DFT results

CsCl-type YTl (Pm-3m) by r2SCAN, for the best-conducting or the mean polarisation -> energy of the lowest plasmon for the best-conducting or the mean polarisation 10.87 eV